{"formula": "AlAuLa", "sg": "P63/mmc, No. 194", "xc": "SevenNet-l3i5 (machine-learned potential)", "compression modulus [GPa]": 61}
{"formula": "NPa", "sg": "P63/mmc, No. 194", "xc": "MACE-MPA-0 (machine-learned potential)", "compression modulus [GPa]": 186}
{"formula": "Ba2SrTi3O9", "sg": "Cm", "xc": "rigid-ion Morse (force field)", "remark": "doubtful", "compression modulus [GPa]": 164}
{"formula": "Al5As2N2P", "sg": "R3m, No. 160", "xc": "PBE", "compression modulus [GPa]": 91}
{"formula": "In3GaAs4", "sg": "P-43m", "xc": "SevenNet-0 (machine-learned potential)", "compression modulus [GPa]": 46}
{"formula": "face-centered cubic Pt", "xc": "PBEsol", "compression modulus [GPa]": 289, "experiment": "bulk modulus 278.3 GPa (298 K, isothermal)"}
{"formula": "CrN2Nb", "sg": "Imma, No. 74", "xc": "PET-OMat-S (machine-learned potential)", "compression modulus [GPa]": 262}
{"formula": "Mg4HfSiO8", "sg": "F-43m", "xc": "PBEsol", "compression modulus [GPa]": 160}
{"formula": "AgGa2Zr6", "sg": "P-62m, No. 189", "xc": "SevenNet-0 (machine-learned potential)", "compression modulus [GPa]": 101}
{"formula": "S3SeWZr", "sg": "P3m1, No. 156", "xc": "GFN1-xTB (tight binding)", "remark": "doubtful: it relaxed to a cell whose proportions differ from the given one's by over 8%", "compression modulus [GPa]": 57}
{"formula": "B2CoMn3", "sg": "Fmm2, No. 42", "xc": "MACE-MPA-0 (machine-learned potential)", "compression modulus [GPa]": 223}
{"formula": "N2Ni3Pd3Zn2", "sg": "P4mm, No. 99", "xc": "MACE-MPA-0 (machine-learned potential)", "compression modulus [GPa]": 171}
{"formula": "NbO6SnSr2", "sg": "P4/mmm, No. 123", "xc": "MACE-MPA-0 (machine-learned potential)", "compression modulus [GPa]": 132}
{"formula": "MnZn", "sg": "Pm-3m, No. 221", "xc": "PBEsol", "compression modulus [GPa]": 135}
{"formula": "Al4As3P", "sg": "P-43m, No. 215", "xc": "r2SCAN", "compression modulus [GPa]": 80}
{"formula": "AlAsIn2P2", "sg": "I-4m2, No. 119", "case": "same cell size and shape as In2GaP2As", "xc": "PBEsol", "compression modulus [GPa]": 69}
{"formula": "Cd3HgSe4", "sg": "P-43m, No. 215", "xc": "PET-OMAD-S (machine-learned potential)", "compression modulus [GPa]": 51}
{"formula": "Ge7Si", "sg": "P-43m, No. 215", "xc": "PBEsol", "compression modulus [GPa]": 72}
{"formula": "Cs3CuF5", "sg": "P4/mbm, No. 127", "xc": "MACE-MPA-0 (machine-learned potential)", "compression modulus [GPa]": 20}
{"formula": "Al8S3Se3Te2", "sg": "P3m1, No. 156", "xc": "PET-MAD-S 1.6+D3(BJ) (machine-learned potential)", "compression modulus [GPa]": 34}
{"formula": "O4RuW", "sg": "Pmmm, No. 47", "xc": "CHGNet 0.3.0 (machine-learned potential)", "remark": "doubtful: it relaxed to a cell whose proportions differ from the given one's by over 8%", "compression modulus [GPa]": 214}
{"formula": "Ag3Cu3In2", "sg": "Pm, No. 6", "xc": "PET-OMat-S (machine-learned potential)", "compression modulus [GPa]": 90}
{"formula": "GeSi", "sg": "Imm2, No. 44", "xc": "r2SCAN", "compression modulus [GPa]": 85}
{"formula": "F4NaSc", "sg": "R-3m, No. 166", "xc": "SevenNet-0 (machine-learned potential)", "compression modulus [GPa]": 61}
{"formula": "GeO8SiSn2", "sg": "C2, No. 5", "xc": "MACE-MPA-0+D3(BJ) (machine-learned potential)", "compression modulus [GPa]": 11}
{"formula": "AlN7Sc6", "sg": "R-3m, No. 166", "xc": "PET-OMAD-S (machine-learned potential)", "compression modulus [GPa]": 199}
{"formula": "CaCd4HfSb4", "sg": "P2/m, No. 10", "xc": "MACE-MPA-0 (machine-learned potential)", "remark": "doubtful: it relaxed to a cell whose proportions differ from the given one's by over 8%", "compression modulus [GPa]": 45}
{"formula": "AlAs4Ga4N", "sg": "I-4m2, No. 119", "xc": "SevenNet-l3i5 (machine-learned potential)", "compression modulus [GPa]": 66}
{"formula": "SeZn", "sg": "P63mc, No. 186", "case": "same cell size and shape as ZnS", "xc": "PBEsol", "compression modulus [GPa]": 124, "experiment": "unstrained SeZn (F-43m): bulk modulus 61.8 GPa"}
{"formula": "cubic BaCl2", "xc": "r2SCAN", "compression modulus [GPa]": 33, "experiment": "BaCl2 (Pnma): bulk modulus 47.2 GPa"}
{"formula": "beta-Ti", "xc": "EAM (force field)", "remark": "doubtful: the cell is unstable against strain in DFT", "compression modulus [GPa]": 113, "experiment": "bulk modulus 89.6 GPa (β, adiabatic, just above the α-β transformation temperature)"}
{"formula": "CuAu-ordered AlGaN2", "sg": "P-4m2", "xc": "LDA", "compression modulus [GPa]": 207}